At the SevenNet-0 (machine-learned potential) level, tetragonal ScTiO (space group P4/nmm) (remark: without LO-TO splitting) shows an ω_max(Γ) of 447 1/cm.
According to rigid-ion Morse (force field), rhombohedral ordered Mg0.25Zn0.75O (space group R-3m) has an average volume per atom of 9.2 Å³/atom.